Computed values

[DFT-LDA] PbSn₂S₂Se (Cmc2₁) (remark: doubtful: it includes the strain energy of another functional's geometry): ΔEf = -0.4 eV atom⁻¹